## AlN (#186), N recoil, wurtzite lattice, 4 Al nearest neighbours, simulation cell of 192 atoms at 0 K, initial velocity at roughly 3° to [0001] and 69° to the direction towards a bonded neighbour, along a line passing 0.2 Å from the Al atom 3.1 Å in front, a single 74 eV recoil event
r2SCAN molecular dynamics results
distance between the recoiling atom and its original site 2.47 fs into the recoil: 0.78 angstrom
distance between the recoiling atom and its original site 3.54 fs into the recoil: 1.11 angstrom
distance between the recoiling atom and its original site 5.37 fs into the recoil: 1.65 angstrom
distance between the recoiling atom and its original site 7.75 fs into the recoil: 2.20 angstrom
distance between the recoiling atom and its original site 11.95 fs into the recoil: 2.13 angstrom
distance between the recoiling atom and its original site 17.16 fs into the recoil: 1.95 angstrom

## SiH3Cl adsorbate on IrSi(011) with Si termination, indexed with axes b < a < c
r2SCAN+rVV10//rev-vdW-DF2 results
remark: the same calculation in rev-vdW-DF2 missed its lab check; some starts fell apart, so it may be short-lived
energy of adsorption (negative = exothermic): -0.46 eV
formation energy E_f with respect to gaseous SiH4, HCl and H2: -1.25 eV

## bare Ru(0001), reaction RuCpEt(CO)2 → Ru(C5H5)Et(CO)* + CO* (RuCpEt(CO)2 = dicarbonyl(cyclopentadienyl)(ethyl)ruthenium) at a full inhibitor layer of acetylacetone (enol) (bound by Hacac → C5H7O2* + ½ H2; 2.5 per nm²), 1.57 nm² cell
optB88-vdW//r2SCAN+rVV10 results
remark: not checked against measurements; the inhibitors move aside, over an unknown barrier
ΔE_rxn (separated reactants → adsorbed products): -0.27 eV

## gaseous AlCl(NHtBu), name: (tert-butylamido)chloroaluminium
r2SCAN-D4//ωB97X-D3(BJ) results
remark: not checked against measurements
VIE: 7.99 eV
adiabatic ionisation potential (AIP) for forming the rearranged cation: 6.62 eV
vertical EA: 1.03 eV
adiabatic electron affinity Eea: 1.51 eV
anion vertical detachment energy: 1.96 eV